First-principles data

## strontium aluminum tantalate (Sr₂AlTaO₆) in P4/mmm, #123, (001) biaxial strain, ε = -1%
GGA-PBEsol results
perpendicular strain ε⊥ along the (001) normal: 0.705 %

## Ru₂NbTa in P4/mmm, #123, (001) biaxial strain, ε = +1.6%
GGA-PBEsol results
perpendicular strain ε⊥ along the (001) normal: -1.828 %

## Ta3WMo4N4 in P4mm, -0.75% biaxial strain in the (001) plane
GGA-PBEsol results
perpendicular strain ε⊥ along the (001) normal: 0.630 %

## Al₄GaP₅ in I-4m2, #119, (001) biaxial strain, ε = -0.5%
GGA-PBE results
perpendicular strain ε⊥ along the (001) normal: 0.475 %

## CaLiSb in P4/nmm, #129, (001) biaxial strain, ε = +2%
GGA-PBEsol results
perpendicular strain ε⊥ along the (001) normal: -2.077 %

## HfTiO4 in I-4m2, +2.4% biaxial strain in the (001) plane
LDA results
perpendicular strain ε⊥ along the (001) normal: -3.029 %

## MnHfSr₂O₆ in P4/mmm, #123, (001) biaxial strain, ε = +1.2%
GGA-PBEsol results
remark: not the ground state
perpendicular strain ε⊥ along the (001) normal: -0.529 %

## Cu₂Ni in I4/mmm, #139, (001) biaxial strain, ε = +0.8%
GGA-PBE results
perpendicular strain ε⊥ along the (001) normal: -1.177 %

## PbSn4Se5 in I4/mmm, +2.4% biaxial strain in the (001) plane
GGA-PBEsol results
perpendicular strain ε⊥ along the (001) normal: -0.381 %

## Mn6InGaN2 in P4/mmm, -3% biaxial strain in the (001) plane
GGA-PBEsol results
perpendicular strain ε⊥ along the (001) normal: 2.577 %

## Sn₂ZrBa₃O₉ in P4/mmm, #123, (001) biaxial strain, ε = -1.2%
GGA-PBE results
perpendicular strain ε⊥ along the (001) normal: 0.732 %

## Ga₂Ni₉Nb in P4/mmm, #123, (001) biaxial strain, ε = +2%
GGA-PBEsol results
perpendicular strain ε⊥ along the (001) normal: -2.518 %

## Ni₂Pt₂GeSi₃ in P4mm, #99, (001) biaxial strain, ε = -2%
GGA-PBE results
perpendicular strain ε⊥ along the (001) normal: 1.736 %

## NiCoIr₁₀Mg₄B₄ in P4/m, #83, (001) biaxial strain, ε = -3.6%
GGA-PBEsol results
perpendicular strain ε⊥ along the (001) normal: 2.877 %

## AgO4I in I-42m, -2% biaxial strain in the (001) plane
PBE+D3(BJ) results
perpendicular strain ε⊥ along the (001) normal: 2.603 %

## GaAlCu₂S₄ in I-4, #82, (001) biaxial strain, ε = -1%
GGA-PBE results
perpendicular strain ε⊥ along the (001) normal: 1.151 %